First-principles data

DFT-PBEsol gives GaAl₃P₂Sb₂ (Amm2, No. 38) (-2% strain applied along the [001] axis) a calculated smallest direct gap of 0.427 eV.

hybrid DFT (HSE06) predicts that ScPt₅Sb (P4/mmm, No. 123) has a ΔE_f of -0.95 eV per atom.

r2SCAN+rVV10 gives HfTaTeSSe2 (Pm) (-1.2% biaxial strain in the (001) plane) a first-shell Ta bond distance (max.) of 2.788 Å and an out-of-plane strain normal to (001) of 0.576 %.

MACE-MPA-0 (machine-learned potential) gives TiVNi2Si4 (P4/mmm) (P4/mmm order with 67% unlike pairs) a cell volume per atom of 12.1 Å³/atom.

DFT-PBEsol gives BaAlCuS₃ (Cmcm, No. 63) a cell volume per atom of 19.6 Å³/atom.

hybrid DFT (HSE06) gives TaRu₂Al₅ (I4/mmm, No. 139) a lowest Γ-point phonon frequency excluding acoustic modes (imaginary reported as negative) of 116.7 1/cm.

DFT-PBEsol gives TiNi₆Al (Pmm2, No. 25) an average DOS within approximately ±0.2 eV of the Fermi level of 0.805 states/eV per atom.

rev-vdW-DF2 predicts that Li₂TeCl₆ (P3̄1m, No. 162) (P3̄1m ordered phase, 33% dissimilar pairs) has a cell volume per atom of 21.6 Å³/atom.

r2SCAN+D3(BJ) predicts that ZnIn₂Se₄ (R3m, No. 160) (+1% (0001) biaxial strain) has a strain-induced change in total energy of 1.722 meV/atom and a ⟨σ_∥⟩ (tension positive) of 1.108 GPa.

SevenNet-0 (machine-learned potential) predicts that Al₂PAs (R3m, No. 160) has a relative energy vs. I4̄2d ordering of 2.685 meV/atom.

DFT-PBEsol gives K₂PdSe₂ (Cmc2₁, No. 36) (remark: doubtful) a harmonic average of the effective mass of holes over crystal directions of 1.504 m_0.

DFT-PBEsol gives FeRhAu (P4/nmm, No. 129) a lattice constant a of 2.723 Å, a c-axis lattice parameter of 11.39 Å, a D_calc of 13.98 g/cm³ and a mean distance to the closest neighbouring atom of 2.618 Å.